Calculated properties

We ran DFT-HSE06 on Sb_Mo point defect in suspended monolayer 2H-MoSe2 (remark: the defect holds the carrier little better than the perfect sheet does; such values missed their lab check) and found that its (-1/-2) defect level above the top of the valence band is 2.32 eV, its (-1/-2) defect level below the bottom of the conduction band is -0.34 eV and its position of the -1/-2 defect transition level relative to E_vac is -3.41 eV.
When the isolated neutral Al–Sn diatomic system (lowest-energy electronic solution found, vs. two non-interacting atoms) is calculated with scalar-relativistic CCSD(T) (remark: not checked against measurements), the interaction potential at an internuclear distance of 0.6 Å is 714.7 eV, the interaction potential at an internuclear distance of 0.7 Å is 444.8 eV, the interaction potential at an internuclear distance of 0.8 Å is 278.1 eV, the interaction potential at an internuclear distance of 0.9 Å is 171.7 eV, the interaction potential at an internuclear distance of 1 Å is 108.2 eV and the interaction potential at an internuclear distance of 1.1 Å is 69.94 eV.
When the reaction Hf(NMe2)4 → Hf(NMe2)3* + NMe2* (Hf(NMe2)4 = tetrakis(dimethylamido)hafnium) at a full inhibitor layer of C6H6 (bound by C6H6 → C6H6*; 2.5 per nm²) on clean Ru(0001) (simulation cell cross-section 1.57 nm²) is calculated with optB88-vdW//r2SCAN+rVV10 (remark: not checked against measurements; the inhibitors move aside, over an unknown barrier), the energy of the adsorbed products relative to the separated reactants is 0.19 eV.
We ran r2SCAN (VASP) on Ti on Al's site at the intrinsic stacking fault on (111) in Al [Fm-3m] and found that its ΔV_rel at a site remote from the fault plane is 1.0 Å3.